DFT results

PET-OMat-S (machine-learned potential) gives the Zr-Hf-Cu compound Zr<sub>3</sub>HfCu<sub>2</sub> in P4/mmm a lowest zone-center optical phonon frequency (negative if imaginary) of 68.59 cm-1.
r2SCAN meta-GGA gives TaSb<sub>2</sub>N<sub>3</sub> in P4/mmm (remark: without LO-TO splitting) a highest-frequency Γ mode without LO–TO splitting of 410 cm-1.
r2SCAN meta-GGA gives Sb<sub>3</sub>Ga<sub>2</sub>PAs<sub>4</sub> in Imm2 (remark: without LO-TO splitting) a highest-frequency Γ mode without LO–TO splitting of 323 cm-1.
DFT (PBEsol) predicts that Ti2V3C4 in C2/m (remark: without LO-TO splitting) has a highest-frequency Γ mode without LO–TO splitting of 749 cm-1.
sX-LDA gives In<sub>3</sub>Al<sub>2</sub>GaSb<sub>6</sub> (indium aluminum gallium antimonide) in P31m a hole effective mass (harmonic mean over directions) of 0.124 m0 and a ΔE<sub>mix</sub> vs. P3m1 InGaSb<sub>2</sub> and P3m1 InAlSb<sub>2</sub> of 0.876 meV/atom.
r2SCAN meta-GGA predicts that LaZnAl3 in I-4m2 (on the lattice of LaZnGa3) has a product of resistivity and electron mean free path along the c direction of 32.28 10⁻¹⁶ Ω m².
optPBE-vdW predicts that LuOsSi<sub>3</sub> (lutetium osmium silicide) in I4mm (on the lattice of LaOsSi3) (remark: without LO-TO splitting) has a highest-frequency Γ mode without LO–TO splitting of 379 cm-1.
MACE-MPA-0 (machine-learned potential) predicts that BeMgSe<sub>2</sub> (beryllium magnesium selenide) in P-4m2 (remark: without LO-TO splitting) has a highest-frequency Γ mode without LO–TO splitting of 486 cm-1.
PET-OMAD-S (machine-learned potential) predicts that ScSbO<sub>4</sub> in Cmmm has a lowest zone-center optical phonon frequency (negative if imaginary) of 61.38 cm-1, a mean phonon thermal conductivity κ<sub>ph</sub> at a temperature of 300 K of 28.74 W/(m·K) and an average lattice thermal conductivity of the isotopically pure crystal at 300 K of 28.90 W/(m·K).
r2SCAN meta-GGA gives CsSeO<sub>4</sub> in P-1 an incompressibility of 15 GPa.
SevenNet-0 (machine-learned potential) predicts that BaMoRuAs2 in I-4m2 has an incompressibility of 61 GPa.
HSE06 hybrid DFT predicts that kotulskite (palladium monotelluride) in P6<sub>3</sub>/mmc (+2.4% uniaxial strain along [1-100]) (remark: doubtful) has a Fermi-surface average of v<sub>F</sub> of 6.791 10⁵ m/s.
DFT (PBEsol) predicts that CsKPdICl3 in Pm (remark: doubtful) has a hole effective mass (harmonic mean over directions) of 1.859 m0.
r2SCAN meta-GGA predicts that HfTiN2O in I4mm (-1.6% biaxial strain in the (110) plane) has a static ε<sub>r</sub> of 21.4.
HSE06 hybrid DFT gives Al<sub>2</sub>PAs in P3m1 (-1.5% uniaxial strain along [0001]) a calculated VBM–CBM gap of 2.37 eV.
r2SCAN meta-GGA predicts that CuAgZnTiS4 in I-4 has a formation energy from the elements of -0.87 eV/atom.